[HSE03] PtHfS4, nanosheet, strained +1% along both in-plane axes: theoretical smallest direct gap = 1.963 eV
[hybrid DFT (HSE06)] SnHfS2Se2, nanosheet (remark: doubtful: the gap is so narrow that the bands may be crossed or inverted): theoretical smallest direct gap = 0.917 eV
[hybrid DFT (HSE06)] NaLi2Sc3N3Cl3 (Cm), -1.2% biaxial strain in the (010) plane: theoretical smallest direct gap = 4.866 eV
[GW (G0W0@LDA)] MgO (Fm-3m), +1% uniaxial strain along [111]: theoretical smallest direct gap = 7.390 eV [lab value: unstrained MgO (rock-salt, Fm-3m): band gap = 7.8 eV (approximate)]
[B3LYP] rhodochrosite (MnCO3) (R-3c): theoretical smallest direct gap = 5.491 eV, largest spin moment on one atom = 4.305 μB [lab value: ordered moment = 5 μB (calcite, for Mn)]
[GW (G0W0@PBEsol)] matlockite-type SrFCl (P4/nmm): theoretical smallest direct gap = 8.626 eV
[HSEsol] GaIn2PAs2 (P3m1): theoretical smallest direct gap = 0.618 eV
[HSE06@PBE] AgRb2PO4 (P2_1/m): theoretical smallest direct gap = 3.995 eV
[LAK] ordered Sn0.25Ge0.75S0.5Se0.5 (Imm2), under 2 GPa pressure: theoretical smallest direct gap = 0.463 eV
[HSEsol] Zn3Cd4SeTe6 (R3m): theoretical smallest direct gap = 1.170 eV
[HSE06@PBE] ordered In0.5Ga0.5AlO3 (R3), uniaxial strain ∥ [0001]: +1.6%, transverse dimensions constant: theoretical smallest direct gap = 4.563 eV
[HSE06@PBE] ordered Sn0.5Si0.5O2 (C2), uniaxial strain ε = +1.6% along [010]: theoretical smallest direct gap = 4.826 eV
[DFT (r2SCAN)] Si4Ge3Sn (Cm), +1.6% uniaxial strain along [010]: theoretical smallest direct gap = 0.420 eV
[GW (G0W0@PBE)] Cd2MgO3 (P-3m1): theoretical smallest direct gap = 1.522 eV
[HSE06@PBE] Zn2MgSe3 (Imm2), uniaxial strain ε = +3% along [001]: theoretical smallest direct gap = 2.587 eV
[DFT-PBEsol] ordered Al0.5Sc0.25In0.25N (P2/m), uniaxial strain ε = +2.4% along [001]: theoretical smallest direct gap = 1.833 eV